Within LAK, tetragonal CaZr2Ir2 [I4/mmm] (-1.5% equibiaxial strain in (001)) is found to have a volume of 22.8 Å³ per atom.

tetragonal CoZn3Te4 [P-42m] was studied in PET-OMat-S (machine-learned potential), where its volume equals 28.8 Å³ per atom.

rhombohedral Ca2LaTaO6 [R-3] was studied in SevenNet-0 (machine-learned potential), where its volume equals 14.7 Å³ per atom.

Within rMS-RPBEl, orthorhombic MgZn3Se3Te [Amm2] is found to have a volume of 25.7 Å³ per atom.

Within rMS-RPBEl, SrCaPt3Zn [R3m] (at 15 GPa) is found to have a volume of 17.3 Å³ per atom.

Within r2SCAN, monoclinic Zr2As2O [C2/m] is found to have a volume of 20.0 Å³ per atom.

tetragonal Rb2SrMgSb2 [P-4m2] was studied in revTPSS, where its volume equals 39.9 Å³ per atom.

Cd2Hg2ZnSe5 [Cm] (+1.5% biaxial strain in the (001) plane) was studied in LC-ωPBE, where its volume equals 26.8 Å³ per atom.